Task: estimate the DFT-r2SCAN result for Hf₂PdPt₃ (Pmc2₁, No. 26).
Answer: interband ε2 (0.5 eV) 44, interband ε2 (0.75 eV) 38, interband ε2 (1 eV) 37, interband ε2 (1.25 eV) 32, interband ε2 (1.5 eV) 31 and interband ε2 (2 eV) 23

Q: What does r²SCAN+U give for MnGaRuO₆ (P4₂nm, No. 102)?
A: The mean Bader charge (Mn) is 2.06 e, the mean Bader charge (Ga) is 2.06 e, the mean Bader charge (Ru) is 2.20 e and the mean Bader charge (O) is -1.05 e.

Task: estimate the r²SCAN+rVV10 result for Ag₅HgCl₁₂ (P1̄, No. 2).
Answer: hole mass (along [110]) 5.9 m_e and hole mass (normal to the ab plane) 34 m_e

Q: What does r²SCAN+U+rVV10 give for MnAu2Cl8 (C2/c)?
A: The electrons per atom (filled shells, Mn 3d) is 5.2, the band centre from the valence band top (filled shells, Mn 3d) is -2.70 eV, the electrons per atom (filled shells, Au 5d) is 9.0, the band centre from the valence band top (filled shells, Au 5d) is -3.99 eV, the electrons per atom (filled shells, Cl 3p) is 5.4 and the band centre from the valence band top (filled shells, Cl 3p) is -2.27 eV.